the bimolecular gas-phase exchange MoHF₅ + BH₃ → MoH₂F₄ + BH₂F was studied in ωB97X-D3(BJ), where its r(B–F) for the bond formed in the second product equals 1.32 Å, its BO_Mayer(B–F) of the new bond in product 2 equals 1.21 and its Hirshfeld charge on B in the second product equals 0.26 e.